Computed values

With DFT (PBEsol), we obtain for CsCaSb [No. 129] a bulk modulus B of 19 GPa.
With DFT (PBEsol), we obtain for AgTi4SnC2 [No. 187] a bulk modulus B of 144 GPa.
Calculations on Sr6SnSiO2 [No. 225] with MACE-MPA-0 (machine-learned potential) yield a bulk modulus B of 46 GPa.
Calculations on SrAu2GaSn [No. 44] with DFT (PBEsol) yield a bulk modulus B of 71 GPa.
With MACE-MPA-0 (machine-learned potential), we obtain for Li2LaInO4 [No. 121] a bulk modulus B of 84 GPa.
With PET-MAD-S 1.6 (machine-learned potential), we obtain for Mo2RhPt [No. 47] a bulk modulus B of 240 GPa.
Calculations on Mg2Y3Lu [P4/mmm] with DFT (PBEsol) yield a bulk modulus B of 43 GPa.
Calculations on BaAg2SiSe2Te2 [No. 5] with HSE12s (remark: doubtful) yield a bulk modulus B of 35 GPa.
Calculations on Cs2PbCl2At2 [No. 139] with PET-MAD-S 1.6 (machine-learned potential) yield a bulk modulus B of 14 GPa.
With PET-OMAD-S (machine-learned potential), we obtain for YTaO4 [No. 141] a bulk modulus B of 134 GPa.
With DFT (PBEsol), we obtain for NbV2C2 [No. 166] a bulk modulus B of 247 GPa.
Calculations on Na3TaSe4 [No. 121] with DFT (PBEsol) yield a bulk modulus B of 20 GPa.
Calculations on Cu2HgBr3I [P1] with DFT (PBEsol) yield a bulk modulus B of 19 GPa.
With DFT (PBEsol), we obtain for Li2MgHgF6 [No. 146] a bulk modulus B of 54 GPa.
With DFT (PBEsol), we obtain for In2SSe2 [No. 44] a bulk modulus B of 24 GPa.
With DFT (PBEsol), we obtain for BaCu2P2 [No. 139] a bulk modulus B of 75 GPa.
With MACE-MPA-0 (machine-learned potential), we obtain for Mo2Co3Pt [No. 187] a bulk modulus B of 214 GPa.
Calculations on SrAu2Cd [No. 166] with DFT (PBEsol) yield a bulk modulus B of 53 GPa.
With PET-OMAD-S (machine-learned potential), we obtain for BeZn2STe2 [No. 186] a bulk modulus B of 58 GPa.
Calculations on PtPd2 [I4/mmm] with DFT (PBEsol) yield a bulk modulus B of 232 GPa.
Calculations on In3Ga3P4Sb2 [No. 156] with DFT (PBEsol) yield a bulk modulus B of 61 GPa.
With PET-OMAD-S (machine-learned potential), we obtain for BaSrCdAs2 [No. 36] a bulk modulus B of 39 GPa.
With HSE06 hybrid DFT, we obtain for BaCaAu2Ag2 [No. 164] a bulk modulus B of 46 GPa.
With SevenNet-l3i5 (machine-learned potential), we obtain for InGa2AlSb4 [No. 111] a bulk modulus B of 35 GPa.